First-principles data

* 3C-carborundum: DFT-PBE ΔE relative to R3m 0.49 meV/atom